Simulation summary

V8CrMo3 (C2/m), +0.5% biaxial strain in the (100) plane by r²SCAN → DOS near E_F (about ±0.4 eV) 1.142 states/eV per atom, total energy per atom referenced to zero strain 0.798 meV per atom, ⟨σ_∥⟩ (tension positive) 1.584 GPa
trigonal Nb3Si5C8 (P3m1, #156), uniaxial strain ∥ [1-100]: +1.2% by WC → DOS near E_F (about ±0.4 eV) 0.347 states/eV per atom
orthorhombic TiMo2Co intermetallic (Imm2, #44), FM configuration by OFR2 → DOS near E_F (about ±0.4 eV) 0.852 states/eV per atom, spin polarization around the Fermi energy 1.99 %, largest atomic spin magnetic moment 1.306 μB
monoclinic Au2InSeS2 (Cc, #9), same cell size and shape as Cu2InSeS2 by HSE06 → DOS near E_F (about ±0.4 eV) 0.308 states/eV per atom
tetragonal Ba5SrLa2Cd8 intermetallic (I4/mmm, #139), same cell size and shape as Ba5SrLa2In8 by HSE12 → DOS near E_F (about ±0.4 eV) 0.702 states/eV per atom
CrNi3 (R-3m) by PBEsol → DOS near E_F (about ±0.4 eV) 1.255 states/eV per atom, spin polarization around the Fermi energy 57.61 %, largest atomic spin magnetic moment 1.908 μB
tetragonal titanium iron cobalt silicide TiFeCoSi (P4_222, #93) by PBEsol → DOS near E_F (about ±0.4 eV) 0.712 states/eV per atom, spin polarization around the Fermi energy 23.74 %, largest atomic spin magnetic moment 0.566 μB, energy difference ΔE with respect to the F-43m ordered configuration 138.1 meV per atom
Sc4HfTaCo6 (I4/mmm) by HSE06 → DOS near E_F (about ±0.4 eV) 0.323 states/eV per atom, spin polarization around the Fermi energy 37.30 %, largest atomic spin magnetic moment 1.579 μB
Ga2Al6P6BiSb (Cm), at 0.5 GPa by PBEsol (remark: doubtful: the average over energy may be far from the value at the Fermi level itself, and can even change the other way) → DOS near E_F (about ±0.4 eV) 0.123 states/eV per atom
monoclinic zirconium molybdenum tin selenide ZrMo2SnSe8 (P2/m, #10), at p = 4 GPa by LDA → DOS near E_F (about ±0.4 eV) 0.435 states/eV per atom
trigonal InSb4Se7 (P-3m1, #164) by HSEsol → DOS near E_F (about ±0.4 eV) 0.220 states/eV per atom
orthorhombic Ir3Pt9Al4 intermetallic (Amm2, #38) by PBEsol → DOS near E_F (about ±0.4 eV) 0.638 states/eV per atom
YCoNi3Sn6 (Cm), -2% biaxial strain in the (001) plane by r²SCAN → DOS near E_F (about ±0.4 eV) 0.524 states/eV per atom, total energy per atom referenced to zero strain 4.517 meV per atom, ⟨σ_∥⟩ (tension positive) -1.883 GPa
orthorhombic lanthanum cerium iron germanide LaCe2Fe3Ge9 (Fmm2, #42), +1.5% equibiaxial strain in (001) by HSE06 → DOS near E_F (about ±0.4 eV) 0.458 states/eV per atom
Hf3ZrO2 (C2/m) by r²SCAN → DOS near E_F (about ±0.4 eV) 0.352 states/eV per atom
orthorhombic CaRuIn intermetallic (Pnma, #62) by r2SCAN+rVV10 → DOS near E_F (about ±0.4 eV) 0.797 states/eV per atom